{"compound": "scandium gallium aluminum oxide ScGaAl₂O₆", "space_group": "R3", "system": "point defect V_Al (q = 0) (site 1 of 2), 40-atom cell", "method": "LDA", "total spin magnetic moment of the cell [Bohr magnetons]": 3, "largest local magnetic moment (spin contribution) [Bohr magnetons]": 0.284}
{"compound": "antiperovskite Na₃OCl", "system": "point defect Se_Cl, 1 in 8", "method": "PW91", "total spin magnetic moment of the cell [Bohr magnetons]": 0.998, "largest local magnetic moment (spin contribution) [Bohr magnetons]": 0.144}
{"compound": "Sr₃CaHF₇", "space_group": "Amm2", "system": "point defect V_F (q = 0) (site 2 of 5), 24-atom cell", "method": "PBEsol", "total spin magnetic moment of the cell [Bohr magnetons]": 1, "largest local magnetic moment (spin contribution) [Bohr magnetons]": 0.041}
{"compound": "6H-ZnS", "system": "point defect Ag_Zn (site 2 of 3), 1 in 18", "method": "vdW-DF2", "remark": "doubtful", "total spin magnetic moment of the cell [Bohr magnetons]": 0.054, "largest local magnetic moment (spin contribution) [Bohr magnetons]": 0.012}